Simulation summary

crystal, case, theory, remark, "core-level W 4f7/2 binding energy (from the Fermi level, calibrated to one measured line) [eV]", core-level W 4f7/2 binding-energy shift (relative to the substrate's own line) [eV], initial-state part of the W 4f7/2 shift (relative to the substrate's own line) [eV], final-state (screening) part of the W 4f7/2 shift (relative to the substrate's own line) [eV]
clean W(110), "surface W atom (bonded to H and 10 W, and to C and Pt of the adsorbate; 0.1 Å above the adsorbate-free surface's top heavy atom) beside intact adsorbed Pt(MeCp)Me3, surface coverage 0.88 nm⁻²", r2SCAN ΔSCF on r2SCAN+rVV10 geometries, "its lab check passed, but had no case like this; partly dissociated, with a bond stretched by over 18%; at best metastable, as a reacted form is lower", 31.43, 0.04, 0.16, -0.12